formula & space group & theory & density of states within about 0.2 eV of the Fermi level [states/eV per atom] \\
\hline
tetragonal AlNb$_{2}$Ta & P4/mmm & LDA & 0.667 \\